SrAl2Te4 in P4/nbm, -1% biaxial strain in the (110) plane by r2SCAN -> (110) out-of-plane strain 0.600 %
ordered Mg0.5Zn0.5Te in I-42d, +1% (110) biaxial strain by HSE06 -> (110) out-of-plane strain -0.797 %
Al2SeSn in I-42d, +2% (110) biaxial strain by r2SCAN -> (110) out-of-plane strain -1.061 %
stannite-type Cu2Se4SnZn, -1% (110) biaxial strain by r2SCAN -> (110) out-of-plane strain 0.827 %